Calculated properties

hydroxylated α-cristobalite SiO2(101) (single silanols, 4.9 OH/nm²), reaction O-Pd(acac)* + HCOOH → O-Pd(O2CH)* + Hacac (co-reactant's ligand exchange; following O-H* + Pd(acac)2 → O-Pd(acac)* + Hacac; the grafted Pd is bonded to one O and one OH of the surface), 1.63 nm² cell by r2SCAN+rVV10 => highest occupied level of the slab (before the step, relative to vacuum) -5.84 eV, lowest unoccupied level of the slab (before the step, relative to vacuum) -3.20 eV, change in the cell's outward dipole (at the transition state, from the surface before the step) -0.20 e Å, Hirshfeld charge of the reacting Pd atom (at the transition state) 0.57 e